Simulation summary

1. NbSnPtSe₅S, nanosheet: PBEsol (remark: doubtful) electron work function 4.7 eV
2. HfVPt₅NiSi₈ (Pm, #6): r2SCAN density of states within about 0.4 eV of the Fermi energy 0.379 states/eV per atom, formation energy referenced to the Pm phases of Hf₂Pt₅NiSi₈ and V₂Pt₅NiSi₈ -8.203 meV/atom
3. ZnGa2S4, (101) film, about 9 Å thick (on the ordered crystal's own axes), with Te for the outermost S: HSE06@PBE E_vac − E_VBM 6.0 eV
4. barium disulfide (BaS₂) (C2/c, #15), neutral Oᵢ, periodic cell with 24 atoms: r2SCAN largest host-atom relaxation distance 0.342 angstrom